At the DFT (PBEsol) level, La3Mg4Sn4 in Immm, No. 71 shows an average volume per atom of 26.3 Å3/atom.
At the DFT (r2SCAN) level, Pt3P2S8 in P-3m1, No. 164 shows an average volume per atom of 25.2 Å3/atom.
According to DFT (r2SCAN), Sc17RuMo3O36 in P1, No. 1 has an average volume per atom of 11.3 Å3/atom.
At the DFT (r2SCAN) level, SrPt3ZnB in P6/mmm, No. 191 shows an average volume per atom of 16.4 Å3/atom.